We ran r2SCAN+D3(BJ) on C substituting for O (site 3 of 4) in CaGe2O5 in Pbam (1 in 20) and found that its energy of substitution is 7.19 eV.
When Nb(W) in WMoS₂Se₂ in No. 31 (sublattice concentration 1/4) is calculated with SCAN+rVV10 (remark: doubtful: it includes the strain energy of another functional's geometry), the energy of substitution is -1.05 eV.
We ran r2SCAN meta-GGA on Mg(Sb) in famatinite-type Cu₃SbSe₄ (sublattice concentration 1/4) and found that its energy of substitution is -1.87 eV.
When P substituting for O in AuOCl in R-3 (1 in 12) is calculated with PBEsol+D3 (remark: doubtful: it includes the strain energy of another functional's geometry), the energy of substitution is 1.15 eV.
When As(Sb) (3-fold site) in kagome metal potassium vanadium antimonide (sublattice concentration 1/15) is calculated with DFT-LDA (remark: doubtful: it includes the strain energy of another functional's geometry), the energy of substitution is -0.38 eV.
When W(Nb) in KNaEuNbO₅ in No. 129 (sublattice concentration 1/4) is calculated with r2SCAN meta-GGA, the energy of substitution is 0.82 eV.
When La(Ba) (next to 2 Ga and 6 Pt) in Ba₃Pt₃Ga in No. 2 (sublattice concentration 1/12) is calculated with BEEF-vdW (remark: doubtful: it includes the strain energy of another functional's geometry), the energy of substitution is -0.42 eV.
We ran r2SCAN+rVV10 on Rh(Ni) in beta1-trinickel silicide (sublattice concentration 1/24) and found that its energy of substitution is 0.23 eV.
We ran GGA-PBEsol on Hf(Ta) in Ta (tantalum) in No. 229 (sublattice concentration 1/32) and found that its energy of substitution is 0.38 eV.
We ran SCAN+rVV10 on Pb(Li) (site 1 of 2) in Li₂MgMnF₆ in No. 146 (sublattice concentration 1/8) (remark: doubtful: it includes the strain energy of another functional's geometry) and found that its energy of substitution is 6.16 eV.
We ran optB88-vdW on La(Ba) in Ba₂PbB₆O₁₂ in No. 148 (sublattice concentration 1/4) (remark: doubtful: it includes the strain energy of another functional's geometry) and found that its energy of substitution is 0.92 eV.
We ran AM05 on Tl substituting for Ga in MgGa2SnAs4 in I-42m (1 in 8) (remark: doubtful: it includes the strain energy of another functional's geometry) and found that its energy of substitution is 0.95 eV.
We ran HSE06 hybrid DFT on Na substituting for Li (3-fold site) in Li2TiTeO6 in R3 (1 in 8) (remark: doubtful: it includes the strain energy of another functional's geometry) and found that its energy of substitution is 1.00 eV.
When Pb(Al) in Y₃Zn₉Al₂ in No. 12 (sublattice concentration 1/4) is calculated with r2SCAN+SOC (remark: doubtful: it includes the strain energy of another functional's geometry), the energy of substitution is 0.74 eV.
When Sb(Nb) in cubic Laves phase NbCr₂ (sublattice concentration 1/8) is calculated with optB88-vdW, the energy of substitution is 0.50 eV.
When Lu(Sn) in Cu₂ZnSnS₄ (CZTS) in No. 82 (sublattice concentration 1/4) is calculated with OFR2 (remark: doubtful: it includes the strain energy of another functional's geometry), the energy of substitution is -2.94 eV.
We ran rMS-RPBEl on As substituting for Sb in ScPd6Sb in P4/mmm (1 in 4) (remark: doubtful: it includes the strain energy of another functional's geometry) and found that its energy of substitution is 1.00 eV.
We ran r2SCAN meta-GGA on Sn(Bi) in Pd₂BiO₄ in No. 2 (sublattice concentration 1/4) and found that its energy of substitution is 0.26 eV.
When Ge(Ga) (site 5 of 5) in Ga₅AlAsSb₅ in No. 6 (sublattice concentration 1/20) is calculated with DFT-LDA (remark: doubtful: it includes the strain energy of another functional's geometry), the energy of substitution is 0.87 eV.
We ran HSE06 hybrid DFT on Cd substituting for Rh in VRh in P4/mmm (1 in 16) and found that its energy of substitution is 1.36 eV.
We ran MACE-MPA-0+D3(BJ) (machine-learned potential) on O(Se) in tetradymite-type Bi₂Te₂Se in No. 166 (sublattice concentration 1/7) and found that its energy of substitution is -0.26 eV.
We ran r2SCAN+D3(BJ) on I substituting for Se (3-fold site) in As2SSe2 in C2/m (1 in 12) and found that its energy of substitution is 0.26 eV.
We ran r2SCAN+SOC on Al(Mg) (next to 2 Ag, 1 Au, 5 La and 4 Mg) in Mg₄La₂AuAg in No. 38 (sublattice concentration 1/16) (remark: doubtful: it includes the strain energy of another functional's geometry) and found that its energy of substitution is -0.17 eV.
When Cd(Co) in Co₃Si in No. 194 (sublattice concentration 1/18) is calculated with r2SCAN meta-GGA, the energy of substitution is 2.39 eV.
When Li substituting for Nb in NbS in P-3m1 (1 in 18) is calculated with GGA-PBEsol, the energy of substitution is -0.73 eV.
We ran PET-OMat-S (machine-learned potential) on Ni substituting for Pt (site 3 of 4) in Fe2Pt9Au in P4/mmm (1 in 36) and found that its energy of substitution is -0.04 eV.
When Ag(Zn) (next to 4 Al and 8 Zn) in Zn₃Al in No. 123 (sublattice concentration 1/24) is calculated with AM05 (remark: doubtful: it includes the strain energy of another functional's geometry), the energy of substitution is -0.17 eV.
When Ca(In) in InAs (indium arsenide) (sublattice concentration 1/16) is calculated with PET-OMat-S (machine-learned potential), the energy of substitution is -0.47 eV.
We ran PET-OMat-S (machine-learned potential) on Al(Si) in Pt₅AgSi in No. 123 (sublattice concentration 1/4) and found that its energy of substitution is 0.28 eV.
When As(S) (site 1 of 2) in SnPtS₂Te₂ in No. 156 (sublattice concentration 1/8) is calculated with vdW-DF (remark: doubtful: it includes the strain energy of another functional's geometry), the energy of substitution is 1.19 eV.
When C substituting for N (site 1 of 2) in YHf2N3 in C2/m (1 in 15) is calculated with r2SCAN+SOC (remark: doubtful: it includes the strain energy of another functional's geometry), the energy of substitution is 1.51 eV.
We ran r2SCAN+SOC on Au substituting for Sn in Ti2Sn in P63/mmc (1 in 12) (remark: doubtful) and found that its energy of substitution is 0.27 eV.